DFT results

[PBEsol] orthorhombic HfO4Sn [Cmmm, No. 65], uniaxial strain ε = +1.2% along [001] (remark: without LO-TO splitting): highest optical phonon frequency at Γ = 758 1/cm